{"formula": "clean InAs(001) with the β2(2×4) reconstruction", "case": "neutral C atom on As's site, A = 2.96 nm² per surface cell", "xc": "r2SCAN+rVV10", "remark": "a carrier lies partly on the slab's underside", "average length of the bonds to the host lattice formed by carbon in the topmost atomic plane [Å]": 2.09, "mean length of the C atom's bonds to the host (in the third atomic layer (a fourfold site)) [Å]": 2.21, "mean length of the C atom's bonds to the host (in the third atomic layer (a threefold site next to one anion)) [Å]": 2.09, "⟨d(C–host)⟩, layer 5 [Å]": 2.21, "mean length of the C atom's bonds to the host (in the seventh atomic layer) [Å]": 2.22}
{"formula": "clean GaAs(001)-c(4×4)β, strained by +3.0% in its plane", "case": "neutral C atom on As's site, 1.35 nm² cell", "xc": "r2SCAN+rVV10", "average length of the bonds to the host lattice formed by carbon in the topmost atomic plane [Å]": 1.96, "mean length of the C atom's bonds to the host (in the second atomic layer (a fourfold site next to two anions)) [Å]": 2.04, "mean length of the C atom's bonds to the host (in the second atomic layer (a threefold site next to one anion)) [Å]": 1.97, "mean C-host bond length, fourth atomic layer [Å]": 2.02, "average C–host bond length for C in the sixth atomic layer [Å]": 2.05, "mean length of the C atom's bonds to the host (in the eighth atomic layer) [Å]": 2.05}